Computed values

When Ga4I7 [R-3m] is calculated with r²SCAN, the E_form is -0.55 eV atom⁻¹.
We ran PET-MAD-S 1.6 (machine-learned potential) on In2NP [P3m1, #156] and found that its E_form is -0.07 eV atom⁻¹.
When ScCu2GaO4 [P-3m1, #164] is calculated with GGA-PBEsol, the E_form is -1.90 eV atom⁻¹.
We ran RPBE on Cs2TlLaCl6 [Fm-3m, #225] and found that its E_form is -2.23 eV atom⁻¹.
We ran SevenNet-l3i5 (machine-learned potential) on GeZr2O6 [I4/mmm, #139] and found that its E_form is -2.48 eV atom⁻¹.
We ran AM05 on TiTaAl6 [Cmmm, #65] (remark: doubtful: it includes the strain energy of another functional's geometry) and found that its E_form is -0.38 eV atom⁻¹.
When InAlO3 [C2/m] is calculated with GGA-PBE (remark: doubtful: it includes the strain energy of another functional's geometry), the E_form is -2.13 eV atom⁻¹.
When SnLa2TiO6 [R-3] is calculated with GGA-PBEsol (remark: doubtful: it includes the strain energy of another functional's geometry), the E_form is -2.83 eV atom⁻¹.
When Mn2Ni4InGa [R-3m, #166] is calculated with GGA-PBEsol, the E_form is -0.18 eV atom⁻¹.
We ran LDA on KMgLaMoO6 [F-43m, #216] (remark: doubtful: it includes the strain energy of another functional's geometry) and found that its E_form is -2.85 eV atom⁻¹.
When MnFeAs [P-62m] is calculated with LDA, the E_form is -0.22 eV atom⁻¹.
When In4Ga4P5As3 [Cm, #8] is calculated with SevenNet-l3i5 (machine-learned potential), the E_form is -0.30 eV atom⁻¹.
We ran GGA-PBEsol on V3Fe3Co2 [P-4m2, #115] and found that its E_form is -0.10 eV atom⁻¹.
We ran GGA-PBE on Ti3Mn [Cmmm, #65] and found that its E_form is -0.01 eV atom⁻¹.
We ran GGA-PBE on Sr2TiHfO6 [P4/mmm, #123] and found that its E_form is -3.28 eV atom⁻¹.
We ran SevenNet-0 (machine-learned potential) on ZrW2N3 [I4/mmm] and found that its E_form is -0.46 eV atom⁻¹.